First-principles data

We ran PBEsol on HSE06 geometries on a H–Zr defect pair (H_i–Zr_Al) in wurtzite aluminum nitride (space group P63mc, No. 186) (charge +1, spin 1/2, about Cs symmetry, nucleus: N with 4 Al at 1.90 to 1.92 Å and 1 H at 2.04 Å, 2.04 Å from the atom with the most spin, mean of 2 alike) (remark: this charge is never the stable one) and found that its isotropic part of the nitrogen-14 hyperfine tensor is 11.0 MHz, its nitrogen-14 anisotropic hyperfine parameter (A∥ − a)/2 is 4.26 MHz, its ¹⁴N NQCC is 0.38 MHz and its Voronoi spin population of the atom is 0.081 electrons.

We ran DD-PBE0 on HSE06 geometries on Fe on Ga's site next to O on N's site in wurtzite GaN (space group P63mc) (charge +1, spin 5/2, about Cs symmetry, nucleus: N with 1 Fe at 1.94 Å and 3 Ga at 1.95 to 1.96 Å, 1.94 Å from the atom with the most spin, mean of 2 alike) and found that its isotropic part of the nitrogen-14 hyperfine tensor is 4.49 MHz, its nitrogen-14 anisotropic hyperfine parameter (A∥ − a)/2 is 1.06 MHz, its ¹⁴N NQCC is -0.63 MHz and its Voronoi spin population of the atom is 0.196 electrons.